First-principles data

In the lab, unstrained Fe0.5Ni0.5 (alloy, Fm-3m) shows a saturation moment per atom of 1.56 μB (single crystal, 300 K, disordered, volume magnetization). At the PBE level, NiFe [#12] (-0.8% uniaxial deformation along [001]) shows a net spin moment of 1.63 μB/atom.